{"formula": "Fe4O9Ti2", "sg": "C2/c", "xc": "r2SCAN+U", "net magnetic moment [μB per atom]": 0.00}
{"formula": "InSc2Se4", "sg": "C2/m", "xc": "HSE06", "calculated band gap [eV]": 2.00}
{"formula": "Fe4Ge8HoO28Y3", "sg": "P1", "case": "Al_i defect", "xc": "r2SCAN+U", "remark": "with one Fe atom pushed out of its site, with the framework broken", "binding energy of one added Al atom [eV]": 2.97}
{"formula": "PdSe2Sn", "sg": "C2/m", "case": "(001)-oriented surface", "xc": "r2SCAN+rVV10", "surface energy [J/m²]": 0.33}
{"formula": "CdClHgP", "sg": "Pmma", "case": "(001)-oriented surface", "xc": "r2SCAN+rVV10", "surface energy [J/m²]": 0.21}
{"formula": "CuIr2Sc3", "sg": "P-3m1", "xc": "r²SCAN", "density [g/cm³]": 9.68, "energy above competing phases [meV/atom]": -6, "cohesive energy [eV/atom]": 5.91, "states at Fermi level [per eV per atom]": 0.52}
{"formula": "BaCaIn6O12Sr", "sg": "P-6", "xc": "r²SCAN", "shear modulus [GPa]": 65, "Young's modulus [GPa]": 169}
{"formula": "MgHg2CdTe4", "sg": "I-42m", "case": "(102) surface", "xc": "r2SCAN+rVV10", "surface energy [J/m²]": 0.34}
{"formula": "Cu15Mo8O32Tl", "sg": "C2", "xc": "r2SCANh", "net magnetic moment [μB per atom]": 0.00}
{"formula": "orthorhombic MnO3Y", "sg": "Pnma", "xc": "HSE06, on the structure from r2SCAN", "electronic permittivity": 4.88}
{"formula": "O4Sr2Zr", "sg": "Pbam", "xc": "r²SCAN", "net magnetic moment [μB per atom]": 0.00}
{"formula": "O4WZr", "sg": "P2/c", "xc": "r2SCAN+rVV10", "formation energy [eV per atom]": -2.75}
{"formula": "BaNd2Sc2O7", "sg": "P42/mnm", "xc": "r2SCAN+rVV10", "density [g/cm³]": 6.14, "energy above competing phases [meV/atom]": -33}
{"formula": "Ca4Ta6O19", "sg": "I23", "case": "Ti on Ta's site", "xc": "the study of a defect (r2SCAN, against HSE06's band edges)", "defect's formation energy in mid-gap, under the growth that favours it [eV]": 0.31}
{"formula": "Ca2OP2Sr2", "sg": "I4/mmm", "xc": "r2SCAN+rVV10", "formation energy [eV per atom]": -1.96}
{"formula": "CZn36", "sg": "P-3m1", "case": "spin-unpolarized", "xc": "r²SCAN", "formation energy [eV per atom]": 0.09}